{"formula": "BaTb₂CoO₅", "sg": "Immm, orthorhombic", "xc": "r²SCAN", "remark": "4f moments left out", "largest atomic magnetic moment [μ_B]": 2.37, "saturation magnetic polarisation J_s [T]": 0.00, "energy by which FM order is favored over the best competing order [meV per magnetic atom]": -109}
{"formula": "Na₂MgSiSe₄", "sg": "I-42m, tetragonal", "xc": "G0W0@r2SCAN", "lowest direct QP gap from one-shot GW starting from r2SCAN [eV]": 4.01, "E_g,dir − E_g (G0W0 on r2SCAN) [eV]": 0.06}
{"formula": "Ba₂CaBr₆", "sg": "Immm, orthorhombic", "xc": "HSE", "theoretical minimum direct band gap [eV]": 5.51}
{"formula": "GaGe₂Te", "sg": "R3m, rhombohedral", "xc": "r2SCAN+D4, averaged at 300 K", "avg. m_h* [m₀]": 0.25}
{"formula": "Sc(SCN)S", "sg": "P21/m", "xc": "LDA, of the electrons alone, at long wavelengths", "RI": 2.348, "birefringence Δn": 0.401}
{"formula": "MgThN₂", "sg": "P3m1, trigonal", "xc": "r2SCAN+rVV10", "theoretical minimum direct band gap [eV]": 2.58}
{"formula": "AgTmGe₂S₄", "sg": "Cm, monoclinic", "xc": "a switching path (energies and Berry phases in r2SCAN+rVV10)", "intrinsic coercive field [MV/cm]": 6.4}
{"formula": "C40 NbSi2", "sg": "P6222", "xc": "r²SCAN", "crystallographic density D_x [g/cm^3]": 5.67, "E_coh [eV per atom]": 5.79, "DOS at the Fermi level [per eV per atom]": 0.34, "experimental value": "density 5.69 g/cm³"}
{"formula": "Ti₂CN", "sg": "R-3m, rhombohedral", "xc": "r²SCAN", "formation enthalpy [eV per atom]": -1.5}
{"formula": "CuAl2-type FeGe₂", "xc": "r²SCAN", "largest atomic magnetic moment [μ_B]": 2.08, "saturation magnetic polarisation J_s [T]": 0.00, "abs((N_↑ − N_↓)/(N_↑ + N_↓)) at E_F [%]": 0.0, "energy by which FM order is favored over the best competing order [meV per magnetic atom]": -68, "experimental value": "ordered moment 1 μB (for Fe, 4.2 K, approximate)"}
{"formula": "CoTi₂S₄", "sg": "Fd-3m, cubic", "xc": "GGA-PBEsol", "formation enthalpy [eV per atom]": -1.2}
{"formula": "Lu2Cu2SeS3", "sg": "P3m1", "xc": "r²SCAN", "lightest principal electron mass [m₀]": 0.535, "largest principal value of the conduction-band effective mass tensor [m₀]": 2.079, "electron density-of-states effective mass [m₀]": 2.086, "energy separation to the next conduction band at the CBM [eV]": 0.15, "effective hole mass m_h* along the direction of smallest mass [m₀]": 0.448, "maximum eigenvalue of the hole effective-mass tensor [m₀]": 1.227}
{"formula": "GaSnSbO₆", "sg": "P312, trigonal", "xc": "DD-r2SCANH with spin-orbit coupling", "DD-r2SCANH minimum direct gap minus fundamental gap [eV]": 0.00}
{"formula": "LiSr2(BO3)F2", "sg": "P-421m", "xc": "r²SCAN", "total magnetic moment per atom [μB per atom]": 0.0}
{"formula": "Ba3Pb5S8", "sg": "R-3m", "xc": "r²SCAN", "formation enthalpy [eV per atom]": -1.3}
{"formula": "LuAlF₆", "sg": "Pn-3, cubic", "xc": "r²SCAN", "theoretical minimum direct band gap [eV]": 7.60}